Simulation summary

According to r²SCAN, a Lu atom occupying a Gd lattice site (site 1 of 2) in Gd2O3 in Ia-3, cubic (1 in every 16 substituted) has a total spin moment m_s of the cell of 105 Bohr magnetons and a highest spin moment of any atom of 6.918 Bohr magnetons.